Computed values

1. zircon-type hafnium(IV) silicate, Si on the Hf site (Si_Hf), charge +1, spin 1/2, about C1 symmetry, nucleus: O with 1 Si at 1.57 Å and 1 Hf at 2.05 Å, 2.57 Å from the atom with the most spin: r2SCAN on HSE06 geometries (remark: a lower, rearranged state exists) ¹⁷O C_Q -2.61 MHz, spin-up minus spin-down electron count in the atom's Voronoi cell 0.131 electrons
2. monoclinic hafnium(IV) oxide (P2₁/c), complex formed by a N interstitial defect and a N interstitial defect (Nᵢ–Nᵢ), charge -1, spin 1/2, about Ci symmetry, nucleus: O with 4 Hf at 2.13 to 2.24 Å, 3.97 Å from the atom with the most spin, mean of 2 alike: r2SCAN on HSE06 geometries ¹⁷O C_Q 0.56 MHz, spin-up minus spin-down electron count in the atom's Voronoi cell 0.008 electrons
3. α-aluminum(III) oxide, complex formed by the O vacancy and a Mg-on-Al substitution (V_O–Mg_Al), charge 0, spin 1/2, about C1 symmetry, nucleus: O with 4 Al at 1.85 to 2.00 Å, 1.96 Å from the atom with the most spin: r2SCAN on HSE06 geometries ¹⁷O C_Q 2.73 MHz, spin-up minus spin-down electron count in the atom's Voronoi cell 0.039 electrons
4. monoclinic zirconium(IV) oxide, Ge-on-Zr substitution (Ge_Zr), charge +1, spin 1/2, about C1 symmetry, nucleus: O with 1 Ge at 1.88 Å and 2 Zr at 2.15 to 2.28 Å, 2.62 Å from the atom with the most spin: r2SCAN on HSE06 geometries ¹⁷O C_Q -5.02 MHz, spin-up minus spin-down electron count in the atom's Voronoi cell 0.046 electrons
5. α-quartz silicon(IV) oxide (P3₂21), Na interstitial defect (Naᵢ), charge 0, spin 1/2, about C1 symmetry, nucleus: O with 2 Si at 1.59 to 1.69 Å, 1.69 Å from the atom with the most spin: r2SCAN on HSE06 geometries (remark: this charge is never the stable one) ¹⁷O C_Q -4.07 MHz, spin-up minus spin-down electron count in the atom's Voronoi cell 0.116 electrons
6. InGaZnO4 (P2/m), Si on Ga's site next to Zn on Ga's site, Ga and Zn ordered in rows, charge +1, spin 1/2, about C1 symmetry, nucleus: O with 1 Ga at 1.94 Å and 2 Zn at 2.06 to 2.15 Å, with the most spin: r2SCAN on HSE06 geometries ¹⁷O C_Q -7.49 MHz, spin-up minus spin-down electron count in the atom's Voronoi cell 0.575 electrons
7. β-Ga2O3 (C2/m), N on O's site next to a vacancy of O, charge 0, spin 1/2, on the O site with 3 Ga at a mean 1.91 Å and the O site with 4 Ga at a mean 2.01 Å, about Cs symmetry, nucleus: O with 4 Ga at 1.88 to 2.07 Å, 1.88 Å from the atom with the most spin: r2SCAN on HSE06 geometries (remark: this charge is never the stable one) ¹⁷O C_Q -2.38 MHz, spin-up minus spin-down electron count in the atom's Voronoi cell 0.043 electrons
8. bixbyite In2O3 (Ia-3), Ca on In's site, charge 0, spin 1/2, on the In site with 6 O at a mean 2.18 Å, about C1 symmetry, nucleus: O with 2 In at 2.16 to 2.23 Å and 1 Ca at 2.42 Å, with the most spin: r2SCAN on HSE06 geometries (remark: a lower, rearranged state exists) ¹⁷O C_Q -11.0 MHz, spin-up minus spin-down electron count in the atom's Voronoi cell 0.642 electrons
9. wurtzite zinc monoxide, complex formed by the Zn vacancy and a Si-on-Zn substitution (V_Zn–Si_Zn), charge +2, spin 1, about Cs symmetry, nucleus: O with 4 Zn at 1.95 to 1.99 Å, 3.02 Å from the atom with the most spin, mean of 2 alike: r2SCAN on HSE06 geometries ¹⁷O C_Q -0.78 MHz, spin-up minus spin-down electron count in the atom's Voronoi cell 0.050 electrons